First-principles data

DFT (r2SCAN) predicts that Sc2TeS in P63/mmc has a formation energy of -1.8 eV atom⁻¹.